* monoclinic Ge3Si2C (Cm, no. 8), Ga replacing Ge (Ga_Ge) (next to 1 C), 1-in-18 replacement: GGA-PBEsol lattice constant a 12.26 Å, lattice constant b 3.558 Å, lattice constant c 5.284 Å, mean distance from the doped site to its nearest neighbour 2.045 Å, change in volume per atom -0.356 %
* orthorhombic LaAlRu (Imma, no. 74), neutral Ru vacancy (V_Ru), biaxial ε∥ = +2.25%, (001) plane in the ordered lattice's basis, cell size 24 atoms, μi at pure-element values: MS2 (remark: doubtful: it includes the strain energy of another functional's geometry) defect formation energy 1.0 eV
* rock-salt cadmium(II) sulfide: WC (remark: doubtful: the gap is so narrow that the bands may be crossed or inverted) theoretical band gap 0.1 eV; vs expt.: CdS (wurtzite, P63mc): band gap 2.42 eV (at Γ)
* orthorhombic Be3ZnO4 (Amm2, no. 38), (010) surface plane, 6.8 Å thick film: GGA-PBE mean distance to the nearest neighbour 1.540 Å, distance between the film's outermost nuclei 6.518 Å, shortest distance between two atoms 1.443 Å
* tetragonal RuNi2AgAl4 (P4/mmm, no. 123), neutral Ni vacancy (V_Ni) (site 1 of 2), pure-element reservoirs, 32-atom supercell: MACE-MPA-0 (machine-learned potential) defect formation energy 1.2 eV
* tetragonal Sr2Co2O5 (P4/mmm, no. 123): LAK (remark: doubtful) density of states within about 0.4 eV of the Fermi level 0.296 states/eV per atom, spin polarisation near the Fermi level -83.54 %
* tetragonal CoAu (P4/mmm, no. 123): GGA-PBE density of states within about 0.4 eV of the Fermi level 1.293 states/eV per atom, spin polarisation near the Fermi level -77.66 %, shear modulus (Hill average) 52.98 GPa, Young's modulus (Hill average) 143.0 GPa, largest spin moment on one atom 1.807 μB, energy of mixing from Au and Co in the Fm-3m structure 256.0 meV/atom
* ScZnInO4 (R3m), (11-20) surface, 5.2 Å film: LDA electron affinity 4.2 eV
* monoclinic ordered Cd0.5Hg0.5S0.25Se0.75 (Pm, no. 6): Stillinger-Weber (force field) shear modulus (Hill average) 26.44 GPa, Young's modulus (Hill average) 68.36 GPa, Poisson's ratio (Hill average) 0.293, longitudinal speed of sound in a polycrystal 3.631 km/s, transverse speed of sound in a polycrystal 1.966 km/s, elastic Debye temperature 217.3 K
* orthorhombic RuPtO4 (Cmmm, no. 65): MACE-MPA-0 (machine-learned potential) shear modulus (Hill average) 60.73 GPa, Young's modulus (Hill average) 164.8 GPa
* WMoTe4 (Cm): PBE+D3(BJ) mean spacing of the layers 6.864 Å
* CdZn3S4, (11-20) film, about 8 Å thick (on the ordered crystal's own axes), with Te for the outermost S: r²SCAN electron affinity 3.5 eV
* tetragonal MgIn3 (I4/mmm, no. 139), Ga replacing In (Ga_In) (site 1 of 2), 1-in-27 replacement: GGA-PBE lattice constant a 4.564 Å, lattice constant c 9.670 Å, mean distance from the doped site to its 12 nearest neighbours 3.237 Å, change in volume per atom -0.920 %
* monoclinic W3S4Se2 (Cm, no. 8), 2D sheet, 1L: GGA-PBE (remark: doubtful) electron affinity 3.9 eV
* monoclinic ordered Hf0.5Zr0.5STe (Pm, no. 6): LDA (remark: doubtful: the k-mesh, or the interpolation on it, may be too coarse) density of states within about 0.2 eV of the Fermi level 0.226 states/eV per atom
* ScSbTe3 (P2/m), sheet, 2 layers: PBE+D3(BJ) cleavage energy 0.4 J/m2